Simulation summary

When a single Pt adatom on Zr(0001) is calculated with GGA-PBEsol, the minimum adatom–Zr distance at the TS of the lowest-barrier hop is 2.59 Å, the perpendicular height at the transition state for the most favourable hop, referenced to the clean surface's highest atom is 1.86 Å and the magnitude of the adatom's Hirshfeld magnetic moment (spin only) at the easiest hop's transition state is 0.00 Bohr magnetons.